{"formula": "Pb₃SnSeTe₃", "sg": "P4/mmm", "case": "+3% biaxial (001) strain at constant perpendicular cell length", "xc": "optB88-vdW", "energy relative to the unstrained structure [meV atom⁻¹]": 20.15, "direction-averaged in-plane stress σ_ip (positive for tension) [GPa]": 2.850}